1. WHfO₅ (Pm, no. 6): PET-OMat-S (machine-learned potential) volume per atom 14 Å3/atom
2. Sn₂AuPd (P3̄m1, no. 164), -1% [0001] uniaxial strain: DFT-PBEsol near-Fermi-level density of states (DOS, window half-width ≈ 0.2 eV) 0.367 states/eV per atom, average vF 9.270 10⁵ m/s, energy relative to the unstrained structure 0.786 meV per atom, uniaxial stress σ (positive in tension) -0.979 GPa
3. Rh₃Mn₂Sr₆O₁₅ (R32, no. 155): PBE+U unit cell dimension a 9.653 Å, length of lattice vector c 13.27 Å
4. Ca₂Rb₃Cl₇ (I4/mmm, no. 139): revPBE+D3(BJ) hole eff. mass (directional harmonic avg.) 2.368 m0